Cs3K3Ba4Ta2O12 in F222 by r2SCAN+rVV10 -> energy of formation -2.57 eV/atom
PtTi13O28 in C2 by r2SCAN+U -> energy of formation -3.09 eV/atom
orthorhombic Sr2Ge in Pnma by r2SCAN -> energy of formation -0.65 eV/atom
UB2 (uranium diboride) in P6/mmm by r2SCAN -> energy of formation -0.60 eV/atom; vs measured: formation enthalpy = -161.5 kJ/mol (298 K)
BiAlO3 in R-3 by vdW-DF3-opt2 -> energy of formation -2.24 eV/atom
La3Ga14Pb2 in I4/mmm by r2SCAN -> energy of formation -0.42 eV/atom
WPF5 in P-1 by r2SCAN -> energy of formation -2.28 eV/atom
Mn4FeGeB2 in I4/mcm by r2SCAN -> energy of formation -0.28 eV/atom